DFT results

Q: What does DFT-r2SCAN give for tetragonal Ta<sub>8</sub>B<sub>3</sub>P (No. 89)?
A: The electronic density of states near the Fermi level (within about 0.4 eV) is 0.394 states/eV per atom and the energy of mixing ΔE<sub>mix</sub> (reference states: Ta<sub>2</sub>B and Ta<sub>2</sub>P, both in space group I4/mcm) is -38.88 meV/atom.

Q: What does DFT-PBEsol give for MnFe2Pt (I4/mmm) (remark: not the ground state)?
A: The electronic density of states near the Fermi level (within about 0.4 eV) is 1.138 states/eV per atom, the spin polarization around the Fermi energy is 3.04 % and the largest single-site spin moment (m<sub>max</sub>) is 3.091 μ_B.

Q: What does r2SCAN+SOC give for the Pb<sub>Al</sub> defect (12-fold site) in tetragonal Ti<sub>2</sub>Co<sub>3</sub>Al<sub>3</sub> (No. 99) (1 in every 12 substituted)?
A: The electronic density of states near the Fermi level (within about 0.4 eV) is 0.594 states/eV per atom.

Q: What does DFT-HSE06 give for the Pt<sub>Se</sub><sup>0</sup> defect (site 7 of 9) in triclinic ordered PtSe<sub>1.8</sub>Te<sub>0.2</sub> (No. 1) (cell size N<sub>atoms</sub> = 30)?
A: The electronic density of states near the Fermi level (within about 0.4 eV) is 0.107 states/eV per atom.